Simulation summary

monoclinic LaNb$_{2}$O$_{6}$ (lanthanum niobium oxide) (space group C2/m) was studied in r2SCAN, where its lattice constant a equals 9.611 Å, its lattice constant b equals 4.066 Å, its lattice constant c equals 7.246 Å, its density equals 5.450 g/cm³, its mean distance to the nearest neighbour equals 1.990 Å and its β of the conventional cell equals 115.1 °.
Within r2SCAN, Mo substituting for W in CaWO4 (space group C2/c) (1 in 4) is found to have a lattice constant a of 7.424 Å, a lattice constant b of 11.37 Å, a lattice constant c of 5.250 Å, a mean distance from the doped site to its 4 nearest neighbours of 1.781 Å and a change in volume per atom of -0.142 %.
Cl substituting for C (site 5 of 7) in Ti3TaNb3C7 (space group R3m) (3.57% Cl) was studied in r2SCAN, where its lattice constant a equals 3.142 Å, its lattice constant c equals 53.87 Å, its mean distance from the doped site to its 6 nearest neighbours equals 2.451 Å and its change in volume per atom equals 1.764 %.
A Si substitutional on Sn (Si$_\text{Sn}$) in cubic BaSrHgSn intermetallic (space group F$\bar{4}$3m) (1 in every 8 substituted) was studied in r2SCAN, where its lattice constant a equals 8.223 Å, its mean distance from the doped site to its 8 nearest neighbours equals 3.473 Å and its change in volume per atom equals -1.242 %.
Within r2SCAN, a Bi substitutional on Ca (Bi$_\text{Ca}$) in alpha-calcium fluoride (1 in every 16 substituted) is found to have a lattice constant a of 5.477 Å, a mean distance from the doped site to its 8 nearest neighbours of 2.511 Å and a change in volume per atom of 2.127 %.
A Pt substitutional on Cr (Pt$_\text{Cr}$) in rhombohedral potassium chromium disulfide (space group R3m) (1 in every 7 substituted) was studied in r2SCAN, where its lattice constant a equals 3.649 Å, its lattice constant c equals 21.41 Å, its mean distance from the doped site to its 6 nearest neighbours equals 2.480 Å and its change in volume per atom equals 0.456 %.
A Se substitutional on P (Se$_\text{P}$) (next to 2 Ga and 2 In) in monoclinic In$_{3}$Ga$_{2}$P$_{2}$As$_{3}$ (space group Cm) (1 in every 6 substituted) was studied in r2SCAN, where its lattice constant a equals 13.75 Å, its lattice constant b equals 4.180 Å, its lattice constant c equals 10.18 Å, its mean distance from the doped site to its 4 nearest neighbours equals 2.671 Å and its change in volume per atom equals 2.020 %.
A Sb substitutional on As (Sb$_\text{As}$) (site 5 of 5) in monoclinic In$_{5}$Al$_{3}$P$_{3}$As$_{5}$ (space group Pm) (1 in every 10 substituted) was studied in r2SCAN, where its lattice constant a equals 7.206 Å, its lattice constant b equals 4.161 Å, its lattice constant c equals 13.67 Å, its mean distance from the doped site to its 4 nearest neighbours equals 2.683 Å and its change in volume per atom equals 1.563 %.
A Si substitutional on Se (Si$_\text{Se}$) in wurtzite zinc selenide (space group P6$_{3}$mc) (1 in every 18 substituted) was studied in r2SCAN, where its lattice constant a equals 3.987 Å, its lattice constant c equals 6.617 Å, its mean distance from the doped site to its 4 nearest neighbours equals 2.439 Å and its change in volume per atom equals 0.054 %.
Within r2SCAN, a Ga substitutional on Ti (Ga$_\text{Ti}$) in orthorhombic TiWO$_{5}$ (titanium tungsten oxide) (space group Pmm2) (12.5% Ga doping) is found to have a lattice constant a of 3.798 Å, a lattice constant b of 12.66 Å, a lattice constant c of 3.807 Å, a mean distance from the doped site to its 2 nearest neighbours of 1.841 Å and a change in volume per atom of -0.234 %.
Within r2SCAN, hexagonal Hf$_{3}$PdNi$_{2}$Al$_{3}$ intermetallic (space group P$\bar{6}$2m) is found to have a lattice constant a of 6.941 Å, a lattice constant c of 3.474 Å, a density of 9.626 g/cm³, a mean distance to the nearest neighbour of 2.603 Å and a shortest distance between two atoms of 2.521 Å.
A Sn substitutional on Sb (Sn$_\text{Sb}$) in rhombohedral Bi$_{2}$Sb$_{2}$S$_{3}$ (space group R$\bar{3}$m) (1 in every 8 substituted) was studied in r²SCAN+D3(BJ), where its lattice constant a equals 4.118 Å, its lattice constant c equals 39.38 Å, its mean distance from the doped site to its 3 nearest neighbours equals 2.835 Å and its change in volume per atom equals -0.269 %.
Within r2SCAN, Na substituting for Ba in Ba3GeO5 (space group P-43m) (1 in 12) is found to have a lattice constant a of 5.518 Å, a mean distance from the doped site to its 6 nearest neighbours of 2.597 Å and a change in volume per atom of -2.798 %.
Within r2SCAN, a S substitutional on P (S$_\text{P}$) (3-fold site) in hexagonal Y$_{2}$Ni$_{12}$P$_{7}$ (yttrium nickel phosphide) (space group P$\bar{6}$) (1 in every 14 substituted) is found to have a lattice constant a of 9.001 Å, a lattice constant c of 3.682 Å, a mean distance from the doped site to its 3 nearest neighbours of 2.247 Å and a change in volume per atom of 0.847 %.
Co substituting for Ge in hexagonal Mn3Ge (space group P63/mmc) (1 in 6) was studied in r2SCAN, where its lattice constant a equals 5.264 Å, its lattice constant c equals 4.270 Å, its mean distance from the doped site to its 12 nearest neighbours equals 2.607 Å and its change in volume per atom equals -8.815 %.
tetragonal In$_{3}$AlAs$_{4}$ (indium aluminum arsenide) (space group I$\bar{4}$2m) was studied in r2SCAN, where its lattice constant a equals 6.001 Å and its lattice constant c equals 11.96 Å.
Within HSE06, orthorhombic MgZnO$_{2}$ (magnesium zinc oxide) (space group Pmma) is found to have a lattice constant a of 8.473 Å, a lattice constant b of 3.002 Å, a lattice constant c of 5.988 Å, a density of 5.307 g/cm³, a mean distance to the nearest neighbour of 2.106 Å and a shortest distance between two atoms of 2.098 Å.
rhombohedral CrWN$_{2}$ (chromium tungsten nitride) (space group R3m) was studied in r2SCAN (remark: not the ground state), where its lattice constant a equals 2.896 Å, its lattice constant c equals 15.88 Å, its density equals 11.39 g/cm³, its mean distance to the nearest neighbour equals 2.121 Å and its shortest distance between two atoms equals 2.108 Å.
Within r2SCAN, a S substitutional on O (S$_\text{O}$) (next to 2 Al and 1 Ru) in monoclinic RuAlO$_{4}$ (ruthenium aluminum oxide) (space group P2$_{1}$/c) (1 in every 24 substituted) (remark: doubtful) is found to have a lattice constant a of 5.421 Å, a lattice constant b of 4.532 Å, a lattice constant c of 5.426 Å, a mean distance from the doped site to its 3 nearest neighbours of 2.190 Å and a change in volume per atom of 2.643 %.
rhombohedral Sc$_{4}$CoPd$_{2}$Zn intermetallic (space group R$\bar{3}$m) was studied in r2SCAN, where its lattice constant a equals 4.603 Å and its lattice constant c equals 22.66 Å.
An Au substitutional on Ir (Au$_\text{Ir}$) in D019 MoIr$_{3}$ (1 in every 18 substituted) was studied in r2SCAN, where its lattice constant a equals 5.516 Å, its lattice constant c equals 4.406 Å, its mean distance from the doped site to its 12 nearest neighbours equals 2.772 Å and its change in volume per atom equals 0.874 %.
Within r2SCAN, a Zn substitutional on Al (Zn$_\text{Al}$) (4-fold site) in tetragonal La$_{2}$Pt$_{4}$Al$_{3}$Sn intermetallic (space group P$\bar{4}$m2) (16.7% Zn doping) is found to have a lattice constant a of 4.409 Å, a lattice constant c of 10.40 Å, a mean distance from the doped site to its 4 nearest neighbours of 2.713 Å and a change in volume per atom of -0.088 %.
Within r2SCAN, an Al substitutional on Ge (Al$_\text{Ge}$) in rhombohedral IrNiGe$_{2}$Si$_{2}$ (space group R$\bar{3}$m) (1 in every 8 substituted) is found to have a lattice constant a of 3.987 Å, a lattice constant c of 19.82 Å, a mean distance from the doped site to its 4 nearest neighbours of 2.459 Å and a change in volume per atom of -0.379 %.
A W substitutional on Ta (W$_\text{Ta}$) (next to 12 Pd) in tetragonal Ta$_{3}$Pd$_{7}$Au$_{2}$ intermetallic (space group I4/mmm) (1 in every 6 substituted) was studied in r2SCAN, where its lattice constant a equals 3.932 Å, its lattice constant c equals 24.10 Å, its mean distance from the doped site to its 12 nearest neighbours equals 2.773 Å and its change in volume per atom equals -0.440 %.
Within r2SCAN, rhombohedral Sc$_{2}$AsO (space group R$\bar{3}$m) is found to have a lattice constant a of 3.512 Å and a lattice constant c of 17.32 Å.
Within r2SCAN, trigonal TiTa$_{3}$W$_{2}$N$_{6}$ (titanium tantalum tungsten nitride) (space group P3m1) is found to have a lattice constant a of 2.917 Å and a lattice constant c of 17.06 Å.
Within r2SCAN, a Se substitutional on Te (Se$_\text{Te}$) (8-fold site) in tetragonal Ni$_{6}$GeTe$_{2}$ (space group I4mm) (1 in every 8 substituted) is found to have a lattice constant a of 3.684 Å, a lattice constant c of 18.86 Å, a mean distance from the doped site to its 8 nearest neighbours of 2.502 Å and a change in volume per atom of -1.065 %.
tetragonal Fr$_{2}$WOCl$_{5}$ (space group I4mm) was studied in r2SCAN, where its lattice constant a equals 7.246 Å and its lattice constant c equals 10.77 Å.
A Hf substitutional on vanadium (Hf$_\text{V}$) in tetragonal Ta$_{2}$VO$_{6}$ (tantalum vanadium oxide) (space group P4$_{2}$/mnm) (1 in every 4 substituted) was studied in r2SCAN (remark: not the ground state), where its lattice constant a equals 4.779 Å, its lattice constant c equals 9.163 Å, its mean distance from the doped site to its 6 nearest neighbours equals 2.084 Å and its change in volume per atom equals 0.893 %.
As substituting for Ge (5-fold site) in URh2Ge2 (space group Cmme) (1 in 12) was studied in PBEsol (remark: not the ground state), where its lattice constant a equals 5.815 Å, its lattice constant b equals 5.822 Å, its lattice constant c equals 10.05 Å, its mean distance from the doped site to its 5 nearest neighbours equals 2.444 Å and its change in volume per atom equals -0.243 %.
monoclinic CaLaCuTe$_{3}$ (calcium lanthanum copper telluride) (space group P2$_{1}$/m) was studied in HSE06, where its lattice constant a equals 8.874 Å, its lattice constant b equals 4.346 Å, its lattice constant c equals 10.12 Å, its density equals 5.410 g/cm³, its mean distance to the nearest neighbour equals 2.941 Å and its β of the conventional cell equals 100.5 °.
Within HSE06, an As substitutional on S (As$_\text{S}$) (site 2 of 2) in rhombohedral Sc$_{3}$InS$_{6}$ (scandium indium sulfide) (space group R3) (4.17% As doping) is found to have a lattice constant a of 6.517 Å, a lattice constant c of 17.58 Å, a mean distance from the doped site to its 4 nearest neighbours of 2.713 Å and a change in volume per atom of 0.829 %.